Q: What does r2SCAN+rVV10 give for Fm-3m BaSe(100) covered by Pnma Ca₂Ge(100)?
A: The work of interfacial separation is 0.996 J/m^2, the minimum distance across the interface d_min is 2.78 Å and the potential step due to the interface dipole is -0.00115 eV.

Task: estimate the r2SCAN+rVV10 result for F-43m InP(111)A covered by P-3m1 BaMg₂P₂(0001), fit 3.
Answer: work of interfacial separation 1.34 J/m^2, minimum distance across the interface d_min 2.58 Å and potential step due to the interface dipole -0.819 eV

Task: estimate the r2SCAN+rVV10 result for Pm-3m RbGeI₃(110) covered by Fd-3m MgAl₂O₄(110).
Answer: work of interfacial separation 0.606 J/m^2, minimum distance across the interface d_min 1.93 Å and potential step due to the interface dipole -2.15 eV

Task: estimate the r2SCAN+rVV10 with HSE06 band edges result for Pnma MoO3(100) on Fd-3m Si(110), fit 4.
Answer: E_v(MoO₃) - E_v(Si) -2.68 eV and E_c(MoO₃) - E_c(Si) -0.588 eV

Task: estimate the r2SCAN+rVV10 result for R-3m KLaS₂(10-14) covered by Fm-3m Ag(110), fit 3.
Answer: minimum distance across the interface d_min 2.56 Å and potential step due to the interface dipole 1.29 eV

Task: estimate the r2SCAN+rVV10 result for Fm-3m MgSe(100) covered by Pnma Ca₂Si(001).
Answer: work of interfacial separation 0.796 J/m^2, minimum distance across the interface d_min 2.61 Å and potential step due to the interface dipole -0.716 eV

Q: What does r2SCAN+rVV10 give for Fm-3m Pt(100) on P4/nmm LaSF(001) (remark: this method failed a lab check: work of separation)?
A: The work of interfacial separation is 2.31 J/m^2.

Q: What does r2SCAN+rVV10 give for P6₃mc CdSe(10-10) covered by P4₂/mnm CrO₂(100) (remark: this method failed a lab check: work of separation)?
A: The work of interfacial separation is 0.487 J/m^2.

Q: What does r2SCAN+rVV10 with HSE06 band edges give for C2/c LaNbO4(22-1) on Fd-3m Si(111)?
A: The E_v(LaNbO₄) - E_v(Si) is -3.98 eV and the E_c(LaNbO₄) - E_c(Si) is 0.167 eV.

Task: estimate the r2SCAN meta-GGA result for a (001)-oriented surface of Al2 Pt2 Sr1 [I4/mmm].
Answer: WF 2.2 eV

Task: estimate the r2SCAN+rVV10 result for Sb(0001) on LiGaO2(010) (β-NaFeO2 structure) (remark: this method failed a lab check: a work of adhesion's change between two substrates).
Answer: work of separation (WoS) 0.440 J/m^2

Task: estimate the r2SCAN+rVV10 with HSE06 band edges result for a Pnma LaRhO₃(100)/Fm-3m Xe(110) heterostructure.
Answer: E_v(LaRhO₃) - E_v(Xe) 2.76 eV and E_c(LaRhO₃) - E_c(Xe) -2.07 eV